Computed values

cleavage of iodine from surface-bound SiF2I2, with SiF2I and I both staying adsorbed, on tetragonal WSi2(112) terminated by silicon was studied in harmonic transition-state theory on RPBE//rev-vdW-DF2 (remark: the reactant is unbound in this method, so this means little), where its log10(kf/s⁻¹) at 200 °C equals 9.3, its log10(kf/s⁻¹) at 300 °C equals 9.9 and its log10(kf/s⁻¹) at 400 °C equals 10.3.
Within harmonic transition-state theory on optB88-vdW//rev-vdW-DF2, the reaction SiH3N(C(CH3)(NCH3))(CH3)* → Me-amd* + SiH3* on Si-terminated CoSi2(111) (Me-amd: N,N'-dimethylacetamidinate) (remark: the same calculation in rev-vdW-DF2 missed its lab check on barriers) is found to have a log10(kf/s⁻¹) at 200 °C of 2.8, a log10(kf/s⁻¹) at 300 °C of 4.4, a log10(kf/s⁻¹) at 400 °C of 5.5, a log10 of the site-normalized backward rate constant in s⁻¹ at unit coverages, 300 °C of -3.7 and a log10 γ at 300 °C, γ = reaction probability per gas-surface collision of -5.2.
Within harmonic transition-state theory on optB88-vdW//rev-vdW-DF2, the dissociation of adsorbed CH3CH2CH2CH2 into adsorbed CH3CH2CHCH2 and H on Mo(110) (remark: the same calculation in rev-vdW-DF2 missed its lab check on barriers) is found to have a log10(kf/s⁻¹) at 200 °C of 11.2, a log10(kf/s⁻¹) at 300 °C of 11.5, a log10(kf/s⁻¹) at 400 °C of 11.8 and a log10 of the site-normalized backward rate constant in s⁻¹ at unit coverages, 300 °C of 6.4.
Within harmonic transition-state theory on r²SCAN+rVV10//rev-vdW-DF2, the reaction BH2Cl* → BHCl* + H* on Rh(111) (remark: the same calculation in rev-vdW-DF2 missed its lab check on barriers; no saddle was found on the path; the slab's lower magnetic state isn't used; further bonds break past the saddle) is found to have a log10(kf/s⁻¹) at 200 °C of 9.8, a log10(kf/s⁻¹) at 300 °C of 10.5, a log10(kf/s⁻¹) at 400 °C of 11.0 and a log10 γ at 300 °C, γ = reaction probability per gas-surface collision of 0.0.